* C3Sn3Si2 (Cm, No. 8): mBEEF electron effective mass m* 0.27 mₑ
* NiNb2S4TeSe (P-1, No. 2): rMS-RPBEl (remark: doubtful: it includes the strain energy of another functional's geometry) enthalpy of mixing ΔH_mix from the C2/m end members NiNb2S4Se2 and NiNb2S4Te2 -2.107 meV atom⁻¹
* Ni3AgAl4 (P4/mmm, No. 123): PBEsol+DMFT largest paramagnetic-state d-shell local moment at long times 0.045 μ_B, largest instantaneous d-shell moment m_inst 0.933 μ_B, effective mass enhancement 1.117
* ScNi2Ag (P4/mmm, No. 123), point defect Hf_Sc, 1 in 8: HSE06 electronic density of states near the Fermi level (within about 0.4 eV) 0.362 states/eV per atom
* Ti2NbRu3 (P4/mmm): SevenNet-l3i5 (machine-learned potential) atomic volume 15 A^3/atom
* Mo2S3Te (P2/m): HSEsol theoretical largest energy gap near the Fermi level 0.931 eV, theoretical E_LUMO − E_HOMO 0.931 eV
* ScZr2Rh4Zn (R-3m), (11-20) surface, 4.5 Å film: HSE06 workfunction 3.9 eV
* Nb10SeO3 (Amm2, No. 38): r2SCAN+rVV10 (remark: doubtful) electronic density of states near the Fermi level (within about 0.4 eV) 0.667 states/eV per atom